Computed values

formula & symmetry & system & theory & remark & result \\
\hline
MgZnSe$_{2}$ & Pmn2$_{1}$ & - & TPSS & - & hole mass (harmonic mean over directions) 0.508 m_e \\
AgZn$_{2}$InS$_{4}$ & I-42m & - & PET-MAD-S 1.6 (machine-learned potential) & - & bulk modulus 65 GPa \\
Ta$_{2}$V$_{3}$ & Fmmm & P = 8 GPa & SevenNet-0 (machine-learned potential) & - & lowest optical phonon at the zone centre (negative if imaginary) 50.73 cm⁻¹ \\
Au2AgGa & I4/mmm & on the lattice of Pt2AgGa & DFT (r2SCAN) & - & mean distance to the nearest neighbour 2.746 Å; mean distance from the Au site to its 12 nearest neighbours 2.795 Å \\
ScGaAl$_{2}$N$_{4}$ & Cmmm & - & DFT-PBEsol & - & lowest optical phonon at the zone centre (negative if imaginary) 177.2 cm⁻¹; mean electronic relative permittivity 7.031; long-wavelength refractive index (mean over directions) 2.652 \\
AgMg$_{2}$BO$_{4}$ & I-42m & - & DFT-PBEsol & - & hole mass (harmonic mean over directions) 1.332 m_e; shear modulus (Hill average) 53.88 GPa; Young's modulus (Hill average) 143.7 GPa; elastic constant C11 230.9 GPa; elastic constant C12 117.6 GPa \\
lithium hexafluorotitanate (Li$_{2}$TiF$_{6}$) & P-31m & +1.12% shear, axes [0001] and [1-100] & DD-r2SCANH & - & computed smallest direct gap 10.01 eV \\
Ga3AlBP5 & Imm2 & - & DFT-PBEsol & doubtful & mean electronic relative permittivity 10.66; long-wavelength refractive index (mean over directions) 3.265 \\